| compound | case | method | remark | ¹⁷O quadrupolar coupling constant C_Q [MHz] | η (EFG) |
|---|---|---|---|---|---|
| amorphous InGaZnO4 of low density (5.53 g/cm³) | O atom (bonded to 1 In, 2 Ga and 1 Zn; 3.66 Å from the defect) at interstitial H (charge -1; as H on metal; nearest metals Zn at 1.6 Å, Zn at 2.0 Å, Zn at 2.6 Å, Ga at 3.1 Å and Ga at 3.2 Å) | DFT (r2SCAN) | such values missed their lab check; a learned potential made the glass; usually not the lowest form at this charge; the sign means little, as η is near 1 | -2.94 | 0.90 |